r2SCAN predicts that Lu2ZrO5 (space group Cmcm) has a mean longitudinal polar phonon of 76 meV. r²SCAN+rVV10 and HSE06 gives α-NaFeO2-type KCeS2 a static permittivity of 11. r²SCAN + spin-orbit coupling gives Zn2GeTe4 (space group I-42m) (remark: The undoped crystal's own electrons and holes change the coefficient by 10 μV/K or more up to 10¹⁸ per cm³ at 600 K and up to 10¹⁹ at 900 K, and the second set's often at heavier doping and lower temperature too. Those values hang on the gap, and on giving electrons and holes the same relaxation time. r2SCAN usually makes a gap too narrow. HSE06 gives these bands a gap of 0.88 eV) a undoped conductivity over relaxation time (300 K) of 8.3e-05 ×10¹⁸ per Ω m s, a undoped conductivity over relaxation time (600 K) of 0.031 ×10¹⁸ per Ω m s and a undoped conductivity over relaxation time (900 K) of 0.30 ×10¹⁸ per Ω m s. r2SCAN gives AgAsTeO6 (space group P-31c) a highest polar longitudinal frequency of 717 cm-1. r2SCAN predicts that RbGe3TaO9 (space group P-6c2) has a computed least direct gap of 4.48 eV and a computed band gap with spin-orbit coupling of 4.35 eV. r²SCAN + spin-orbit coupling predicts that conduction-band electrons in Nb2Ru3Ge2 (space group R3m) (remark: The undoped crystal's own electrons and holes change the coefficient by 10 μV/K or more up to 10¹⁸ per cm³ at 300 K, up to 10¹⁹ at 600 K and up to 10²⁰ at 900 K, and the second set's often at heavier doping and lower temperature too. Those values hang on the gap, and on giving electrons and holes the same relaxation time. HSE06 gives these bands a gap of 0.69 eV) has a Seebeck coefficient at 300 K (doping 1e+18 per cm³) of -431 μV/K, a Seebeck coefficient at 300 K (doping 1e+19 per cm³) of -254 μV/K, a Seebeck coefficient at 300 K (doping 1e+20 per cm³) of -94 μV/K and a Seebeck coefficient at 300 K (doping 1e+21 per cm³) of -22 μV/K. r2SCAN predicts that Nb2FeNiSn2 (space group I-42d) has a static permittivity of 38. r²SCAN+U predicts that Zn2Fe(PO4)2 (space group P-1) (at 300 K) has a cubic forces at classical thermal displacements percent of harmonic of 15, a four phonon percent of heat carrying phonons scattering of 29 and a tunnelling percent of conductivity of 16. r2SCAN gives glauberite (Na2Ca(SO4)2) a static permittivity of 7. r²SCAN+rVV10 gives grumiplucite (Bi2HgS4) a mean phonon frequency (Bi) of 75 cm-1, a mean phonon frequency (Hg) of 70 cm-1 and a mean phonon frequency (S) of 218 cm-1. r²SCAN+U gives Y2FeCrO6 (space group P21/c) (at 600 K) a frequency below which heat is carried in 100 nm grains (50%) of 84 cm-1 and a frequency below which heat is carried in 100 nm grains (90%) of 273 cm-1. r²SCAN+rVV10 predicts that MnGeSe3 (space group R-3) has a highest phonon frequency of 304 cm-1, a mean phonon frequency of 150 cm-1, a Debye temperature of the mean phonon frequency of 287 K, a widest phonon gap of 35 cm-1, a zero point energy of 27.9 meV/atom and an isochoric specific heat at 298 K of 0.325 J/(g K).